Computed values

ZrTaS4 (space group P2/m), neutral missing tantalum atom (v_Ta), 24-atom cell by r²SCAN+D3(BJ) => density of states N(E) averaged over approximately EF ± 0.4 eV 0.224 states/eV per atom
Si3C (space group P-4m2), substitutional arsenic impurity at the silicon site (As_Si) (next to 4 Si), under +1.2% of biaxial strain in the (001) plane, 1 in 24 by r²SCAN+rVV10 => density of states N(E) averaged over approximately EF ± 0.4 eV 0.085 states/eV per atom
NbMoTe4 (space group P-6m2) by DFT-LDA => density of states N(E) averaged over approximately EF ± 0.4 eV 0.459 states/eV per atom
Eu4Se3S (space group Pm-3m) by DFT (PBEsol) (remark: doubtful) => density of states N(E) averaged over approximately EF ± 0.4 eV 0.912 states/eV per atom, near-EF spin polarization 81.13 %